Ru(CH3NC(CH3)NCH2)(Me-amd)(CO)2 adsorbed on Ru(0001) (Me-amd: N,N'-dimethylacetamidinate) was studied in optB88-vdW//rev-vdW-DF2 (remark: the same calculation in rev-vdW-DF2 missed its lab check; some starts fell apart, so it may be short-lived), where its formation energy with Ru(s), CH4(g), NH3(g), H2O(g) and H2(g) as reference species equals 8.22 eV. BH2 adsorbed on Mo(111) was studied in r²SCAN+rVV10//rev-vdW-DF2 (remark: the same calculation in rev-vdW-DF2 missed its lab check), where its energy of formation from BH3(g) and H2(g) equals -2.73 eV. O interstitial defect in amorphous InGaZnO4, cooling rate = 270 K/ps (at a site where it rests at charge 0 as a peroxide ion, with O bonded to Ga at 1.98 Å, Ga at 2.12 Å, and O bonded to In at 2.09 Å, In at 2.22 Å, Fermi level at the conduction band minimum, against ½O2) was studied in HISS (remark: a learned potential made the glass; not checked against measurements, and a related check on crystals missed; one site in one model), where its formation energy at charge 0 equals 0.83 eV and its formation energy at charge -2 equals -2.48 eV. Within RPBE//rev-vdW-DF2, CH2C/Ir(211) (remark: the same calculation in rev-vdW-DF2 missed its lab check) is found to have an energy of formation from CH4(g) and H2(g) of 1.98 eV.